Calculated properties

hydroxylated (0001) surface of α-Al2O3 with a bridging OH density of 15.3 nm⁻², reaction O-H* + O-Si(OEt)3* → (O)2Si(OEt)2* + EtOH (later ligand exchange; following O-H* + Si(OEt)4 → O-Si(OEt)3* + EtOH; the grafted Si is bonded to one O of the surface), periodic surface cell, 1.37 nm² by transition-state theory on r2SCAN+rVV10 (remark: this method missed its lab check on barriers) -> log10 of the rate constant in s⁻¹ at 100 °C -2.5, log10 of the rate constant in s⁻¹ at 200 °C 0.6, log10 of the rate constant in s⁻¹ at 300 °C 2.6, log10 of the rate constant in s⁻¹ at 400 °C 4.0
alpha-cristobalite SiO2 (101) surface, single silanol coverage 4.9 /nm², reaction O-SiH3* + N2H4 → O-SiH2(NHNH2)* + H2 (co-reactant's ligand exchange; following O-H* + SiH3(NiPr2) → O-SiH3* + HNiPr2; the grafted Si is bonded to one O of the surface), periodic surface cell, 1.63 nm² by transition-state theory on rev-vdW-DF2//r2SCAN+rVV10 (remark: r2SCAN+rVV10 missed its lab check on barriers; a higher saddle may lie on the way) -> log10 k (s⁻¹) for barrier crossing from the adsorbed state, 300 °C 0.7, log10 k (s⁻¹) for barrier crossing from the adsorbed state, 400 °C 2.3
Si(111), with one H on each top Si atom, etch step (*Si)SiBr3 → *SiBr + SiBr2(g) (SiBr2 leaving), 1.15 nm² cell by transition-state theory on ωB97M-V//r2SCAN+rVV10 with a CCSD(T) cluster correction (remark: r2SCAN+rVV10 missed its lab check on barriers) -> log10 of the rate constant for crossing the barrier (in s⁻¹) at 25 °C -18.3, log10 of the rate constant for crossing the barrier (in s⁻¹) at 250 °C -4.8, log10 of the rate constant for crossing the barrier (in s⁻¹) at 600 °C 2.3
otherwise Cl-covered Si(001)-2×1, reaction C2H4(g) → C2H4* (addition to dangling bonds; one C atom bonds to each site) at the two atoms of one dimer (bare Ge and bare Ge), 2.36 nm² cell by transition-state theory on rev-vdW-DF2//r2SCAN+rVV10 (remark: r2SCAN+rVV10 missed its lab check on barriers) -> log10 k (s⁻¹) for barrier crossing from the adsorbed state, 1000 °C 11.4
Au(111) with a terrace Cl coverage of 5.2 nm⁻², etch step *AuCl + *Cl → AuCl2(g) (the Au is an adatom, and takes Cl from the terrace), 1.16 nm^2 surface supercell by transition-state theory on RPBE//r2SCAN+rVV10 (remark: not checked against measurements; the products lie above the transition state) -> log10 of the rate constant for crossing the barrier (in s⁻¹) at 25 °C 6.1, log10 of the rate constant for crossing the barrier (in s⁻¹) at 250 °C 8.8, log10 of the rate constant for crossing the barrier (in s⁻¹) at 600 °C 10.3
Ge(100)-(2×1), with one SH and one H on each dimer, and every SH on the same side of the row, reaction S-H* + Hf(NMe2)4 → S-Hf(NMe2)3* + HNMe2 (first ligand exchange), 1.28 nm² cell by transition-state theory on ωB97M-V//r2SCAN+rVV10 (remark: r2SCAN+rVV10 missed its lab check on barriers; a barrierless path may exist; the reference surface relaxed to a lower form) -> log10 k (s⁻¹) for barrier crossing from the adsorbed state, 100 °C 11.0, log10 k (s⁻¹) for barrier crossing from the adsorbed state, 200 °C 11.3, log10 k (s⁻¹) for barrier crossing from the adsorbed state, 300 °C 11.5, log10 k (s⁻¹) for barrier crossing from the adsorbed state, 400 °C 11.7
hydroxylated monoclinic-phase HfO2 (-111), OH site density 2.3 per nm² terminal plus 2.3 per nm² bridging, reaction O-H* + Si(OEt)4 → O-Si(OEt)3* + EtOH (first ligand exchange), periodic surface cell, 1.31 nm² by transition-state theory on rev-vdW-DF2//r2SCAN+rVV10 (remark: r2SCAN+rVV10 missed its lab check on barriers; the products lie above the transition state) -> log10 k (s⁻¹) for barrier crossing from the adsorbed state, 100 °C 6.5, log10 k (s⁻¹) for barrier crossing from the adsorbed state, 200 °C 7.8, log10 k (s⁻¹) for barrier crossing from the adsorbed state, 300 °C 8.7, log10 k (s⁻¹) for barrier crossing from the adsorbed state, 400 °C 9.3
clean InN(11-20), reaction Ga (adatom) + In (top layer) → Ga (top layer) + In (adatom) (an adatom's exchange into the top layer), 1.40 nm² cell by transition-state theory on HSE06-D3(BJ)//r2SCAN+rVV10 (remark: not checked against measurements; its electronic state is in doubt) -> base-10 logarithm of the rate constant (s⁻¹) at 400 °C, with an intermediate as the initial state 2.7, base-10 logarithm of the rate constant (s⁻¹) at 550 °C, with an intermediate as the initial state 4.4, base-10 logarithm of the rate constant (s⁻¹) at 700 °C, with an intermediate as the initial state 5.6
β-Si3N4(0001) with 6.0 NH2 and 6.0 NH per nm², reaction N-H* + SiH3(NiPr2) → N-SiH3* + HNiPr2 (first ligand exchange), 1.50 nm² cell by transition-state theory on ωB97M-V//r2SCAN+rVV10 with a CCSD(T) cluster correction (remark: r2SCAN+rVV10 missed its lab check on barriers) -> log10 k (s⁻¹) for barrier crossing from the adsorbed state, 100 °C -7.3, log10 k (s⁻¹) for barrier crossing from the adsorbed state, 200 °C -3.2, log10 k (s⁻¹) for barrier crossing from the adsorbed state, 300 °C -0.6, log10 k (s⁻¹) for barrier crossing from the adsorbed state, 400 °C 1.3
otherwise H-covered 4H-SiC(0001) with bilayer steps, reaction F* + H* → HF(g) (recombinative desorption) at an atom of a step's edge and the lower terrace's nearest (C-F and Si-H), 2.62 nm² cell by transition-state theory on rev-vdW-DF2//r2SCAN+rVV10 (remark: r2SCAN+rVV10 missed its lab check on barriers) -> log10 of the rate constant in s⁻¹ at 1100 °C 5.6, log10 of the rate constant in s⁻¹ at 1350 °C 7.0, log10 of the rate constant in s⁻¹ at 1600 °C 8.0